DFT results

5H-BaCrO3 by DFT (PBEsol) (remark: not the ground state) → net magnetic moment 0.40 μB per atom
Fe-Co-Mn compound Fe3Co4Mn3 (P3m1) by r2SCAN meta-GGA → net magnetic moment 2.68 μB per atom
Co-Pt-Cu compound Co4PtCu (P-6) by DFT-LDA → net magnetic moment 1.16 μB per atom
strontium manganese fluoride SrMn2F6 (P-31m) by DFT (PBEsol) → net magnetic moment 1.11 μB per atom
Mn-Fe-Co compound Mn3FeCo4 (I4/mmm) by DFT (PBEsol) (remark: doubtful) → net magnetic moment 0.00 μB per atom
Ti-Ag compound Ti2Ag3 (I4/mmm), at 5 GPa by rMS-RPBEl → net magnetic moment 0.42 μB per atom
Re-Pt-Co compound Re3Pt12Co (P4/mmm) by HSE06 hybrid DFT → net magnetic moment 0.65 μB per atom
MgAgAs-type ErPtSb by r2SCAN+SOC → net magnetic moment 0.96 μB per atom
molybdenum aluminum fluoride MoAlF6 (Fm-3m) by HSE06 hybrid DFT → net magnetic moment 0.38 μB per atom
MnCoPd2Ni8 (P-1), +2.4% biaxial strain in the (001) plane by r2SCAN meta-GGA (remark: doubtful: the run may have ended in a false, metastable or unconverged electronic or spin state) → net magnetic moment 1.04 μB per atom
Pd-Fe compound Pd3Fe7 (C2/m), spins ferromagnetic by MVS → net magnetic moment 2.19 μB per atom
barium vanadium nickel arsenide BaVNiAs2 (I-4m2), spins up-up-down by SOGGA → net magnetic moment 0.07 μB per atom